{"formula": "bare Si0.5Ge0.5(100), with buckled dimers (p(2×2))", "case": "C atom (bonded to O, and to Si of the surface) of intact adsorbed CO, coverage 0.82 per nm²", "xc": "PBEsol ΔSCF on r2SCAN+rVV10 geometries", "remark": "one random arrangement of the alloy; less sure, as electrons probably drifted into a level that the hole pulls down", "core-level C 1s binding energy (from the vacuum level of the adsorbate-free surface, calibrated to one measured line) [eV]": 291.38}
{"formula": "amorphous In-Ga-Zn oxide (In:Ga:Zn = 3:1:1)", "case": "O atom (bonded to 2 In and 1 Ga; 3.65 Å from the defect) at an O vacancy (charge 0; the missing O was bonded to 2 In and 1 Ga; nearest metals In at 1.6 Å, Ga at 1.7 Å, In at 2.2 Å, In at 3.1 Å and Zn at 3.5 Å)", "xc": "LAK on r2SCAN geometries", "remark": "such values missed their lab check; a learned potential made the glass", "quadrupole coupling C_Q of ¹⁷O [MHz]": 3.29}
{"formula": "amorphous InGaZnO_x (In/Ga/Zn molar ratio 4/1/1)", "case": "O atom (of a hydroxyl; neighbours Ga at 2.12 Å (which has 5 O), In at 2.19 Å (6 O), In at 2.29 Å (6 O); H at 0.986 Å; 0.99 Å from the defect) at interstitial H (charge +1; as a hydroxyl; nearest metals Ga at 2.7 Å, Ga at 2.7 Å, In at 2.8 Å, In at 2.8 Å and In at 3.0 Å)", "xc": "LAK on r2SCAN geometries", "remark": "such values missed their lab check; a learned potential made the glass", "quadrupole coupling C_Q of ¹⁷O [MHz]": -5.18, "field-gradient asymmetry η": 0.26}
{"formula": "ZrO2:Be (Pca2₁, 3.12% cation-site substitution, 1.56% of O sites vacant for charge balance)", "case": "(001) film, +2% epitaxial strain, one Zr31BeO63 SQS supercell", "xc": "HSE06 on r2SCAN+rVV10 geometries", "remark": "not checked against measurements", "computed band gap (counting any defect levels) [eV]": 5.17}
{"formula": "quartz (silica)", "sg": "P3_221", "case": "complex formed by Mg substituting for Si and N substituting for O, most stable configuration of each charge state", "xc": "hybrid DFT (HSE06)", "remark": "the supercell may bias an open shell's anisotropy; not checked against measurements", "slope of the formation energy with tensile biaxial strain in the (001) plane (charge +2, Fermi level at the valence band top) [meV/%]": -59, "slope of the formation energy with tensile strain under uniaxial stress along [100] (charge +2, Fermi level at the valence band top, minimum over orientations) [meV/%]": -49, "slope of the formation energy with tensile strain under uniaxial stress along [100] (charge +2, Fermi level at the valence band top, maximum over orientations) [meV/%]": -1}
{"formula": "reaction 22/5 Ti5Si3(s) + Si2H6(g) → 19/5 Ti5Si4(s) + 3 TiH2(s)", "xc": "r2SCAN+rVV10//rev-vdW-DF2", "remark": "not checked against measurements", "electronic reaction energy [eV]": -5.41, "reaction free energy with each gas at 1 bar (200 °C) [eV]": -4.01, "reaction free energy with each gas at 1 bar (300 °C) [eV]": -3.74, "reaction free energy with each gas at 1 bar (400 °C) [eV]": -3.46}
{"formula": "N on O's site near the interface of amorphous HfO2 on amorphous InGa3Zn2O8", "case": "5.5 Å into the amorphous HfO2 from interface 1, at a site bonded to 4 Hf", "xc": "HISS", "remark": "one site in one model; includes a wider rearrangement of the stack; the same calculation in HSE06 missed its lab check", "effective correlation energy U (charge +2) [eV]": 0.91, "effective correlation energy U (charge +1) [eV]": -0.70, "effective correlation energy U (charge 0) [eV]": 0.22}
{"formula": "unsaturated bond on a Ga atom bonded to three As atoms, close to the interface of HfO2 on GaAs(110)", "case": "1.0 Å into the GaAs from interface 2, the lower (110) face of GaAs against HfO2, total charge 0, reaction: Ga• + HCl → Ga-Cl + H", "xc": "LC-ωPBE", "remark": "one path at one site in one model; the released atom ends up bonded, not free; an end point may not be fully relaxed; not checked against measurements", "energy of the initial state relative to the neutral dangling bond alone and HCl in the gas [eV]": 1.22, "energy of the transition state relative to the neutral dangling bond alone and HCl in the gas [eV]": 1.88, "energy of the final state relative to the neutral dangling bond alone and HCl in the gas [eV]": 0.00}